Simulation summary

HSE run on SrCa2NP (P4/mmm) finished: V/N = 22.5 Å³/atom
PET-OMAD-S (machine-learned potential) run on MgBeGe2P4 (I-4), -2% biaxial strain in the (110) plane finished: V/N = 19.1 Å³/atom
SOGGA run on TaNb3AsP3 (Cm) finished: V/N = 15.7 Å³/atom
r2SCAN+D3(BJ) run on Li2Ag2SeS (Pm) finished: V/N = 18.4 Å³/atom